| compound | space group | case | experiment | functional | remark | result |
|---|---|---|---|---|---|---|
| tetragonal HfN3Ti2 | I4/mmm | Pb(Hf), 1 in 5 | - | r2SCAN | - | near-Fermi-level density of states (DOS, window half-width ≈ 0.4 eV) 0.367 states/eV per atom |
| tetragonal ordered CeSn0.5Si0.5O4 | I-4m2 | - | - | PBE | doubtful | me* 9.26 m_0 |
| trigonal ordered Cd0.5Zn0.5Te | P3m1 | - | - | rSCAN | - | calculated maximum gap around the Fermi energy 1.176 eV; calculated E_gap (HOMO-LUMO) 1.176 eV |
| pyrite-type SnO2 | Pa-3 | (001) surface, 7.7 Å film | SnO2 (P42/mnm): electron affinity 5 eV | PBE | - | electron affinity χ 6.70 eV |
| IrCuAl2 | Cmme | - | - | rev-vdW-DF2 | - | near-Fermi-level density of states (DOS, window half-width ≈ 0.2 eV) 0.083 states/eV per atom |
| trirutile Fe2O6Te (0 0 1) surface | - | 17.9 Å film | - | r2SCAN | not the ground state | magnetization M 1.04 μB per atom |
| orthorhombic FeNi (0 0 1) surface | Pmma | 4.3 Å film | - | PBEsol | - | workfunction 4.71 eV |
| Al2Ga4Se5S | - | sheet | - | PBE0@PBE | doubtful | electron affinity χ 3.14 eV |